First-principles data

nitrogen adatom on CH$_3$C-precovered rhodium (111) (5.0 × 10¹⁴ CH$_3$C per cm²) (1.01 nm² of surface per periodic cell) was studied in rev-vdW-DF2, where its nearest surface Rh distance from adsorbate N equals 1.89 angstrom.